Computed values

TaPd2 (Immm), +1.2% biaxial strain in the (001) plane; DFT-HSE06; average electron speed at the Fermi level: 5.989 10⁵ m/s; energy difference ΔE with respect to the unstrained lattice: 5.036 meV per atom; ⟨σ_∥⟩ (tension positive): 4.228 GPa
La5Al (Cmmm, orthorhombic); DFT-r2SCAN; density of states within about 0.2 eV of the Fermi energy: 1.242 states/eV per atom; isotropically averaged Drude plasma energy: 3.427 eV; orientation-averaged ρλ product: 16.14 10⁻¹⁶ Ω m²
Hf3Ge3N8 (R-3m); r2SCAN+D3(BJ); ε(0): 23
HfRuN2 (Pmma, orthorhombic); PET-OMAD-S (machine-learned potential) (remark: without LO-TO splitting); highest optical phonon frequency at Γ: 693 cm⁻¹
Ta6AgPd3 (Amm2), on the lattice of Ta6AgAu3; DFT-r2SCAN; minimum optical phonon frequency ω_min at the Γ point (imaginary modes negative): 56.94 cm⁻¹
Ga3AlN3As (Pm, monoclinic); HISS+SOC; V/N: 13 Å³ per atom
InLa2Zn3Al4 (P-4m2, tetragonal); PET-MAD-S 1.6 (machine-learned potential); second-order elastic constant C44: 52.46 GPa; ν (Hill average): 0.264; longitudinal wave velocity of the polycrystalline aggregate: 4.820 km s⁻¹; polycrystalline shear wave velocity: 2.731 km s⁻¹; Debye temperature (elastic): 330.3 K
Lu4SnC2P (P-6m2, hexagonal); DFT-r2SCAN; minimum optical phonon frequency ω_min at the Γ point (imaginary modes negative): 49.21 cm⁻¹
Pd5AuCu2 (I4/mmm, tetragonal); DFT-PBEsol; V/N: 14 Å³ per atom
ZnCdAl2Cl8 (P1, triclinic); r2SCAN+D3(BJ) (remark: without LO-TO splitting); highest optical phonon frequency at Γ: 545 cm⁻¹
Ba2LuSbO6 (Fm-3m); DFT-r2SCAN (remark: without LO-TO splitting); highest optical phonon frequency at Γ: 757 cm⁻¹
RbSnH (P21/m, monoclinic); DFT-HSE06; crystal density: 3.662 g cm⁻³; average nearest-neighbor distance: 2.150 Å; lattice parameter a: 5.738 Å; unit cell dimension b: 4.674 Å; c: 7.491 Å; β (conventional cell): 112.2 °
MgMoRuIr (F-43m), on the lattice of MgTaRuIr; TPSS; computed band gap: 0.0 eV
InAl2P3 (I-4m2, tetragonal); PET-OMAD-S (machine-learned potential); VRH shear modulus G: 36.14 GPa; E_VRH: 93.69 GPa; second-order elastic constant C11: 134.6 GPa; second-order elastic constant C12: 36.44 GPa; second-order elastic constant C13: 59.98 GPa; second-order elastic constant C33: 107.2 GPa
Ga2AlSbAs2 (C222, orthorhombic); DFT-PBEsol; density of states within about 0.4 eV of the Fermi energy: 0.350 states/eV per atom; highest zone-center phonon frequency of the computed cell: 276.5 cm⁻¹
V2MoO8 (Cmm2, orthorhombic), under uniaxial strain of -0.75% in the [010] direction; LAK; computed min. direct gap: 1.846 eV
B3P2N (Cmcm, orthorhombic); r2SCAN+rVV10 (remark: doubtful: the cell and its end members may not have kept one structure); ΔE_mix vs. P63/mmc BN and P63/mmc BP: 151.7 meV per atom
BeZnGe2As4 (I-4); HISS; longitudinal wave velocity of the polycrystalline aggregate: 5.449 km s⁻¹; polycrystalline shear wave velocity: 3.283 km s⁻¹; Debye temperature (elastic): 392.7 K
K2HSI (P21/m, monoclinic); DFT (LDA); V/N: 28 Å³ per atom
D03 Fe3Ga (Fm-3m); TM; computed band gap: 0.0 eV
CuGa3Sb2Se2 (P-4m2, tetragonal); DFT-HSE06; bulk modulus K: 58 GPa
CaMnRhAsP (Imm2, orthorhombic); DFT-PBEsol (remark: doubtful: it relaxed to a cell whose proportions differ from the given one's by over 8%); V/N: 16 Å³ per atom
BaCdOPo (P63mc, hexagonal), (10-10) biaxial strain, ε = +2.25%; r2SCAN+D3(BJ)-ATM; computed band gap: 1.0 eV
ZrAu2Ga (I4/mmm, tetragonal); DFT-PBEsol; orientation-averaged ρλ product: 12.04 10⁻¹⁶ Ω m²; (ρλ)_ab: 14.01 10⁻¹⁶ Ω m²; ρλ product along [001]: 9.387 10⁻¹⁶ Ω m²; ν (Hill average): 0.416; longitudinal wave velocity of the polycrystalline aggregate: 3.689 km s⁻¹; polycrystalline shear wave velocity: 1.396 km s⁻¹
Zr3TiO8 (P-43m, cubic), (001) biaxial strain, ε = +1.6%; DFT-PBEsol; computed band gap: 3.4 eV
W3Rh (Fm-3m); DFT-PBEsol (remark: without LO-TO splitting); highest optical phonon frequency at Γ: 176 cm⁻¹
RhNiZn2 (Fm-3m); DFT-PBEsol; electrical resistivity at 300 K: 4 μΩ·cm
CaMgSn2O6 (R3); DFT (LDA); ε_∞ (isotropic average): 3.889; long-wavelength index of refraction (isotropic average): 1.972; optical anisotropy Δn (n_e − n_o): -0.106
Rb2Ba2BiSb (P-4m2, tetragonal); DFT-PBEsol (remark: doubtful); ε_∞ (isotropic average): 6.552; long-wavelength index of refraction (isotropic average): 2.560
In3GaAs2Sb2 (Pmm2, orthorhombic); DFT-PBEsol; V/N: 30 Å³ per atom
YNiGa (P-6m2, hexagonal); AM05; V/N: 18 Å³ per atom
CaNi3In2 (P6/mmm, hexagonal); PET-OMat-S (machine-learned potential); minimum optical phonon frequency ω_min at the Γ point (imaginary modes negative): -76.35 cm⁻¹